DFT results

| Crystal | Space group | System | Functional | Calculated bandgap energy [eV] |
|---|---|---|---|---|
| rhombohedral Mg₃CdSTe₃ | R3m, No. 160 | at the lattice parameters of Mg₃ZnSTe₃ | B3LYP | 2.9 |
| trigonal NiRe₂O₈ (nickel rhenium oxide) | P3̄m1, No. 164 | (0001) biaxial strain, ε = +3% | evGW@r2SCAN | 6.3 |